First-principles data

## NiPt (space group C2/m, #12), (20-1) slab, outermost layer Ni, subsurface Pt
DFT-r2SCAN results
tensile surface stress averaged over directions: 0.1 N/m

## Cr3Al4 (space group I4/mmm), (101) surface, ending in half a plane of Cr over Al and Cr
DFT-r2SCAN results
work function: 4.06 eV